DFT results

Q: What does vdW-DF2 give for the cobalt aluminum silicide Co2AlSi (Fm-3m) (+1.6% biaxial strain in the (110) plane)?
A: The net spin moment is 0.29 μ_B/atom.